[r2SCAN meta-GGA] magnesium ruthenium hydride Mg2RuH6 (C2/m): enthalpy of formation = -0.40 eV per atom
[HSE06 hybrid DFT] calcium lead oxide Ca3PbO4 (Pm-3m): enthalpy of formation = -2.40 eV per atom